r2SCAN predicts that RhFe₄Ti₅ [P4/mmm, #123] (remark: doubtful) has an E_form of -0.37 eV per atom.
r2SCAN+SOC predicts that Ca2LaZn3 [P4/mmm] (remark: doubtful: it includes the strain energy of another functional's geometry) has an E_form of -0.26 eV per atom.
HSE06+D3(BJ) predicts that a two-dimensional crystal of Ni₂VTe₃ [P2₁/m, #11] (1 layer) (remark: doubtful: it includes the strain energy of another functional's geometry) has an E_form of -0.16 eV per atom.
PBEsol predicts that GaNi₃Pt₄ [I4/mmm, #139] has an E_form of -0.26 eV per atom.
WC predicts that PtRh₂Ru₇ [P6̄m2, #187] (remark: doubtful: it includes the strain energy of another functional's geometry) has an E_form of 0.00 eV per atom.
PBEsol gives Ni₂PdSi₂ [P4/mbm, #127] an E_form of -0.61 eV per atom.
r2SCAN predicts that CoSb2-type rhodium diphosphide has an E_form of -0.74 eV per atom.
PBEsol predicts that RbSn2Br5 [I4/mcm] has an E_form of -1.19 eV per atom.
PET-OMat-S (machine-learned potential) predicts that Ni₉Nb₂Ti₄ [Cm, #8] has an E_form of -0.29 eV per atom.
MACE-MPA-0 (machine-learned potential) gives Cs2ZrCl4Br2 [C2/m] an E_form of -2.02 eV per atom.
HSE06 gives Ti3RuZn2 [P4/mmm] (remark: doubtful: it includes the strain energy of another functional's geometry) an E_form of -0.43 eV per atom.
PET-OMAD-S+D3(BJ) (machine-learned potential) gives CuAg3Cd2Si2S4Te4 [C2] an E_form of -0.24 eV per atom.